Simulation summary

Be on Si's site next to Ti on Si's site in 4H-SiC (P63mc) (4H polytype, charge -1, spin 1/2, on the hexagonal site of Si and the quasi-cubic site of Si, about C1 symmetry, nucleus: Ti with 4 C at 1.95 to 2.06 Å, part of the defect, 4.42 Å from the atom with the most spin) was studied in r²SCAN on HSE06 geometries (remark: transition-metal guests' couplings missed their lab check; in a test radical the isotropic part was over 25% off the all-electron value), where its isotropic hyperfine parameter a for ⁴⁷Ti equals -0.60 MHz and its ⁴⁷Ti anisotropic hyperfine coupling b (A∥ = a + 2b) equals -0.60 MHz.
A complex of an O interstitial and Hf-site Ti (O_i–Ti_Hf) in ferroelectric orthorhombic hafnium oxide (charge +1, spin 1/2, about C1 symmetry, nucleus: Ti with 8 O at 1.91 to 2.70 Å, part of the defect, 2.16 Å from the atom with the most spin) was studied in PBEsol on HSE06 geometries (remark: transition-metal guests' couplings missed their lab check; this charge is never the stable one; the electron may be partly the host's own), where its isotropic hyperfine parameter a for ⁴⁷Ti equals 1.56 MHz and its ⁴⁷Ti anisotropic hyperfine coupling b (A∥ = a + 2b) equals 0.27 MHz.
Within hybrid DFT (HSE06), Ir on Ti's site in rutile TiO2 (P42/mnm) (charge 0, spin 1/2, about C2h symmetry, nucleus: Ti with 6 O at 1.92 to 1.99 Å, 3.59 Å from the atom with the most spin, mean of 4 alike) (remark: hardly checked against measurements for such a metal) is found to have an isotropic hyperfine parameter a for ⁴⁷Ti of 0.50 MHz and a ⁴⁷Ti anisotropic hyperfine coupling b (A∥ = a + 2b) of -0.12 MHz.
Within DD-PBE0 on HSE06 geometries, a complex of Hf-site Ti and Si-site Al (Ti_Hf–Al_Si) in hafnon (hafnium silicate) (charge 0, spin 1/2, about Cs symmetry, nucleus: Ti with 8 O at 1.93 to 2.31 Å, part of the defect, 2.12 Å from the atom with the most spin) (remark: transition-metal guests' couplings missed their lab check) is found to have an isotropic hyperfine parameter a for ⁴⁷Ti of 2.98 MHz and a ⁴⁷Ti anisotropic hyperfine coupling b (A∥ = a + 2b) of -0.09 MHz.
Within PBEsol on HSE06 geometries, Al-site Ti (Ti_Al) in w-aluminum nitride (charge -1, spin 1, about C3v symmetry, nucleus: Ti with 4 N at 2.07 to 2.22 Å, part of the defect and with the most spin) (remark: transition-metal guests' couplings missed their lab check; much of the isotropic part may be the PAW potential's error; the orbital term is left out, and may be large) is found to have an isotropic hyperfine parameter a for ⁴⁷Ti of 22.9 MHz.
Within hybrid DFT (HSE06), Ti-site Au (Au_Ti) in antiferrodistortive strontium titanate (charge -2, spin 1/2, about C1 symmetry, nucleus: Ti with 6 O at 1.84 to 2.09 Å, 3.92 Å from the atom with the most spin) (remark: hardly checked against measurements for such a metal; this charge is never the stable one; some of the distortion may be the host's own) is found to have an isotropic hyperfine parameter a for ⁴⁷Ti of -6.86 MHz and a ⁴⁷Ti anisotropic hyperfine coupling b (A∥ = a + 2b) of -1.41 MHz.
F on O's site next to Ti on Mg's site in MgO (Fm-3m) (charge 0, spin 3/2, about Cs symmetry, nucleus: Ti with 5 O at 2.22 to 2.23 Å and 1 F at 2.28 Å, part of the defect and with the most spin) was studied in DD-PBE0 on HSE06 geometries (remark: transition-metal guests' couplings missed their lab check; much of the isotropic part may be the PAW potential's error; the orbital term is left out, and may be large), where its isotropic hyperfine parameter a for ⁴⁷Ti equals 19.1 MHz.
A complex of Zr-site Y and Hf-site Ti (Y_Zr–Ti_Hf) in ordered Hf0.5Zr0.5O2 (Pc) (polar orthorhombic phase, Hf and Zr in alternate (001) planes, charge 0, spin 1/2, about C1 symmetry, nucleus: Ti with 7 O at 1.93 to 2.29 Å, part of the defect, 2.03 Å from the atom with the most spin) was studied in r²SCAN on HSE06 geometries (remark: transition-metal guests' couplings missed their lab check; a lower, rearranged state exists; much of the isotropic part may be the PAW potential's error; the orbital term is left out, and may be large; in a test radical the isotropic part was over 25% off the all-electron value), where its isotropic hyperfine parameter a for ⁴⁷Ti equals 6.37 MHz.
A complex of Zr-site Ti and O-site N (Ti_Zr–N_O) in monoclinic zirconia (P2_1/c) (charge 0, spin 1/2, on the O site with 3 Zr at a mean 2.09 Å, about C1 symmetry, nucleus: Ti with 6 O at 1.86 to 2.35 Å and 1 N at 1.96 Å, part of the defect, 1.96 Å from the atom with the most spin) was studied in DD-PBE0 on HSE06 geometries (remark: transition-metal guests' couplings missed their lab check; this charge is never the stable one; much of the isotropic part may be the PAW potential's error; the orbital term is left out, and may be large), where its isotropic hyperfine parameter a for ⁴⁷Ti equals 4.11 MHz.